Calculated properties

ωB97X-D3(BJ) gives the gas-phase reaction SiCl3(CH2CH2CH3) + Si(NH2)(OSiH3)3 → Si(OSiH3)3(NHSiCl2(CH2CH2CH3)) + HCl (second reactant: a molecular model of an amino group on oxide; surface modeled: silicon oxynitride) a length of the newly formed Si–N bond in the first product of 1.71 Å, a Mayer bond order of the first product's new silicon–nitrogen bond of 1.18, a Hirshfeld atomic charge of the silicon at the reaction centre in the first product of 0.41 e, a r_H–Cl (new bond in product 2) of 1.28 Å and a H–Cl Mayer bond order in the second product (new bond) of 0.99.

B3LYP-D4/C-PCM predicts that the second transition state in the aqueous cleavage of the Si-N bond of Si(NH2)F2-NH2 (a cluster model of silicon nitride) by F⁻ (3 further explicit waters, etchant at 1 mol/L, associative path; at this point: 2 H transfers) has a Si–N_LG distance (LG: leaving group) of 1.742 Å and an unsigned wavenumber of the imaginary mode of 716 cm⁻¹.

B3LYP-D4/C-PCM gives the third intermediate in the aqueous cleavage of the Si-N bond of Si(NH2)3-NH2 (a cluster model of silicon nitride) by H3PO4 (3 further explicit waters, etchant at 1 mol/L, associative path; at this point: adduct) a Si–N_LG distance (LG: leaving group) of 1.926 Å, a silicon–oxygen distance in the new bond of 1.641 Å and an angle θ between the newly formed bond and the bond to the leaving group (LG) of 91 °.

B3LYP-D4/C-PCM gives the second transition state in the aqueous cleavage of the Si-N bond of Si(NH2)3-NHSi(OH)3 (a cluster model of silicon nitride) by acid hydrolysis with H3O⁺ (3 further explicit waters, etchant at 1 mol/L, associative path; at this point: H transfer) a Si–N_LG distance (LG: leaving group) of 1.751 Å and an unsigned wavenumber of the imaginary mode of 425 cm⁻¹.

B3LYP-D4/C-PCM gives the fifth intermediate in the aqueous cleavage of the Si-N bond of Si(NH2)2F-NHSiH3 (a cluster model of silicon nitride) by HF (3 further explicit waters, etchant at 1 mol/L, associative path; at this point: adduct) a Si–N_LG distance (LG: leaving group) of 1.982 Å, a silicon–oxygen distance in the new bond of 1.748 Å and an angle θ between the newly formed bond and the bond to the leaving group (LG) of 92 °.

B3LYP-D4/C-PCM gives the fourth transition state in the aqueous cleavage of the Si-N bond of Si(NH2)F2-N(SiH3)2 (a cluster model of silicon nitride) by acid hydrolysis with H3O⁺ (3 further explicit waters, etchant at 1 mol/L, associative path; at this point: Si-N breaks) a Si–N_LG distance (LG: leaving group) of 2.685 Å and an unsigned wavenumber of the imaginary mode of 80 cm⁻¹.

B3LYP-D4/C-PCM gives the intermediate in the aqueous cleavage of the Si-N bond of Si(NH2)2F-NHSiH3 (a cluster model of silicon nitride) by F⁻ (no further explicit waters, etchant at 1 mol/L, associative path; at this point: adduct) a Si–N_LG distance (LG: leaving group) of 1.759 Å.

B3LYP-D4/C-PCM predicts that the first intermediate in the aqueous cleavage of the Si-N bond of Si(OH)2-NH in the ring Si(OH)2NH(SiH2NH)2 (a cluster model of silicon nitride) by acid hydrolysis with H3O⁺ (3 further explicit waters, etchant at 1 mol/L, associative path; at this point: adduct) has a Si–N_LG distance (LG: leaving group) of 1.966 Å.

B3LYP-D4/C-PCM gives the third intermediate in the aqueous cleavage of the Si-N bond of Si(NH2)(OH)2-NHSiH3 (a cluster model of silicon nitride) by F⁻ (3 further explicit waters, etchant at 1 mol/L, associative path; at this point: adduct) a Si–N_LG distance (LG: leaving group) of 2.155 Å, a silicon–fluorine distance in the new bond of 1.722 Å and an angle θ between the newly formed bond and the bond to the leaving group (LG) of 172 °.

B3LYP-D4/C-PCM gives the intermediate in the aqueous cleavage of the Si-N bond of Si(OH)2-NH in the ring Si(OH)2NH(SiH2NH) (a cluster model of silicon nitride) by HF2⁻ (3 further explicit waters, etchant at 1 mol/L, associative path; at this point: adduct) a Si–N_LG distance (LG: leaving group) of 2.247 Å, a silicon–fluorine distance in the new bond of 1.669 Å and an angle θ between the newly formed bond and the bond to the leaving group (LG) of 173 °.

ωB97X-D3(BJ) gives the reactant complex of the gas-phase reaction Si(CH3)3(NHSi(CH3)3) + HOSiH2OSiH2OH → Si(CH3)3(OSiH2OSiH2OH) + Si(CH3)3(NH2) (singlet; second reactant: a molecular model of a pair of neighbouring silanols; surface modeled: silica) a distance between the Si and N atoms whose bond is broken in the reaction of 1.75 Å, a Mayer bond order of the Si–N bond broken in the reaction of 0.99, a distance between the H and O atoms whose bond is broken in the reaction of 0.99 Å, a Mayer bond order of the H–O bond broken in the reaction of 0.85, a Si–O distance (bond formed in the reaction) of 3.65 Å and a Mayer bond order (MBO) of the Si–O bond created during the reaction of 0.00.

B3LYP-D4/C-PCM gives the fourth transition state in the aqueous cleavage of the Si-N bond of Si(NHSiH3)2(NH2)-NH2 (a cluster model of silicon nitride) by water (helped by H2PO4⁻) (3 further explicit waters, etchant at 1 mol/L, associative path; at this point: H transfer) a Si–N_LG distance (LG: leaving group) of 1.990 Å and an unsigned wavenumber of the imaginary mode of 657 cm⁻¹.

B3LYP-D4/C-PCM predicts that the second intermediate in the aqueous cleavage of the Si-N bond of SiH(NH2)2-NHSiH3 (a cluster model of hydrogen-rich nitride or polysilazane) by HF with H3O⁺ (3 further explicit waters, etchant at 1 mol/L, its parts already together, associative path; at this point: adduct) has a Si–N_LG distance (LG: leaving group) of 1.815 Å.

B3LYP-D4/C-PCM predicts that the third transition state in the aqueous cleavage of the Si-N bond of Si(OH)3-NH2 (a cluster model of silicon nitride) by water (helped by NH3) (3 further explicit waters, etchant at 1 mol/L, associative path; at this point: Si-N breaks) has a Si–N_LG distance (LG: leaving group) of 2.545 Å and an unsigned wavenumber of the imaginary mode of 125 cm⁻¹.

B3LYP-D4/C-PCM gives the first activated complex formed as HF breaks the Si–N bond of Si(OH)3–NHSiH3 (a cluster mimicking silicon nitride) in aqueous medium (3 further explicit waters, etchant at 1 mol/L, associative path; at this point: Si-F forms) a Si–N_LG distance (LG: leaving group) of 1.872 Å, an unsigned wavenumber of the imaginary mode of 119 cm⁻¹, a forming Si–F bond distance of 2.445 Å and an angle between the forming bond and the leaving-group bond of 179 °.

B3LYP-D4/C-PCM predicts that the second intermediate in the aqueous cleavage of the Si-N bond of Si(NH2)2F-NHSiH3 (a cluster model of silicon nitride) by acid hydrolysis with H3O⁺ (3 further explicit waters, etchant at 1 mol/L, associative path; at this point: adduct) has a Si–N_LG distance (LG: leaving group) of 1.728 Å, a silicon–oxygen distance in the new bond of 1.691 Å and an angle θ between the newly formed bond and the bond to the leaving group (LG) of 119 °.